## Li2HPS4 [P1, no. 1], under uniaxial strain of -2% in the [100] direction
PET-MAD-S 1.6+D3(BJ) (machine-learned potential) results
energy relative to the unstrained cell: 0.513 meV/atom
uniaxial stress, positive in tension: -0.428 GPa

## Ca2Al2Te5 [P-3m1, no. 164]
rev-vdW-DF2 results
computed band gap: 0.30 eV

## W2Ir4CuNi [P4/nmm], +1.5% biaxial strain in the (001) plane
r2SCAN results
strain normal to the (001) plane: -1.672 %

## Mo2SSeTe2 [P3m1, no. 156]
N12-SX results
remark: doubtful
computed band gap: 0.41 eV